ordered In2Si0.5Ge1.5O7 in R-3m, no. 166
functional: r²SCAN
unit cell dimension a: 6.859 angstrom
c-axis length: 16.61 angstrom
crystal density: 6.842 g cm⁻³
average nearest-neighbor distance: 1.912 angstrom

Ru2HfSi2 in I4/mmm, no. 139
functional: optB88-vdW
ΔE_f: -0.64 eV per atom